Calculated properties

r2SCAN gives BaCu2Mg2 [I4/mmm] (on the lattice of CaMg2Cu2) a calculated E_g of 0.00 eV.